IrRh2S8 (P-1) was studied in r²SCAN, where its mean distance from Rh to its 6 nearest neighbours equals 2.393 Å.
IrRhP4 (Pc) was studied in HSE06, where its mean distance from Rh to its 6 nearest neighbours equals 2.354 Å and its mean distance from Ir to its 6 nearest neighbours equals 2.358 Å.